Simulation summary

r2SCAN meta-GGA gives the (100) surface of Sr2PtZn in P21/m (5.8 Å film) a ⟨dNN⟩ of 2.830 angstrom, a film thickness (nucleus to nucleus) of 3.487 angstrom and a smallest interatomic separation of 2.607 angstrom.